First-principles data

PBEsol gives a freestanding sheet of InGaS$_{2}$ (+2% biaxial strain in its plane) (remark: doubtful) an ionization energy of 6.11 eV. PBEsol predicts that a freestanding sheet of SnGeSe$_{4}$ has an ionization energy of 5.73 eV. PBE predicts that a freestanding sheet of PbPS$_{3}$ (+2% biaxial strain in its plane) has an ionization energy of 6.11 eV. LDA predicts that a sheet of GeSe (-1% biaxial strain in its plane) (remark: doubtful) has an ionization energy of 5.74 eV. LDA gives a freestanding sheet of Pb$_{2}$Sn$_{2}$I$_{7}$Br (+1% biaxial strain in its plane) (remark: doubtful) an ionization energy of 6.43 eV. PBE predicts that a freestanding sheet of InGaTe$_{2}$ (remark: doubtful) has an ionization energy of 5.41 eV. LDA gives a sheet of MoSe2 (+1.2% uniaxial strain in its plane, at right angles to a shortest lattice vector) an ionization energy of 5.42 eV. MS2 predicts that a freestanding sheet of molybdenum ditelluride (MoTe$_{2}$) (-0.5% biaxial strain in its plane) has an ionization energy of 4.98 eV. PW91 predicts that a sheet of HfSSe (+1.6% biaxial strain in its plane) (remark: doubtful) has an ionization energy of 6.04 eV. PBEsol predicts that a freestanding sheet of SnCdSe$_{2}$ (remark: doubtful) has an ionization energy of 4.85 eV. PBE gives a freestanding sheet of Sn$_{2}$SSe (on the lattice of Ge2SSe) an ionization energy of 4.28 eV. PBEsol gives a sheet of WMoSe4 (+0.75% uniaxial strain in its plane, at right angles to a shortest lattice vector) an ionization energy of 5.26 eV. LAK gives a freestanding sheet of Ge$_{2}$SSe (remark: doubtful) an ionization energy of 4.31 eV. r2SCAN predicts that a freestanding sheet of Al$_{6}$Se$_{5}$S has an ionization energy of 6.08 eV. PBE gives a freestanding sheet of bismuth trisulfide (Bi$_{2}$S$_{3}$) an ionization energy of 6.71 eV. LDA gives a sheet of BiSbTe3 (+1% biaxial strain in its plane) an ionization energy of 5.35 eV. PBE gives a freestanding sheet of AlGa$_{5}$Se$_{6}$ (+1.5% biaxial strain in its plane) (remark: doubtful) an ionization energy of 5.71 eV. r2SCAN predicts that a sheet of TlGaTe2 (remark: doubtful) has an ionization energy of 4.85 eV. HSE06 gives a sheet of InS an ionization energy of 6.20 eV. PBE predicts that a freestanding sheet of CdMgBr$_{4}$ has an ionization energy of 7.22 eV. HSEsol gives a sheet of SnSe2 an ionization energy of 6.64 eV. PBE+D3(BJ) predicts that a freestanding sheet of CuTe$_{2}$I has an ionization energy of 5.05 eV. HSE03 gives a freestanding sheet of SnGeSb$_{4}$Te$_{8}$ (+1% uniaxial strain along a shortest lattice vector) an ionization energy of 5.00 eV. PBE0@PBE predicts that a freestanding sheet of arsenic(III) telluride (As$_{2}$Te$_{3}$) has an ionization energy of 5.22 eV.